{"compound": "B20 MnSi", "space_group": "P213", "system": "at 15 GPa", "method": "GGA-PBEsol", "lattice constant a [Å]": 4.383, "density [g/cm³]": 6.551, "mean distance to the nearest neighbour [Å]": 2.223, "shortest distance from Mn to its first shell of neighbours [Å]": 2.223, "longest distance from Mn to its first shell of neighbours [Å]": 2.689, "change in volume [%]": -5.811, "experiment": "MnSi (P213) at ambient pressure: density 5.9 g/cm³ (288 K); MnSi (cubic, P213) at ambient pressure: a = 4.557 Å"}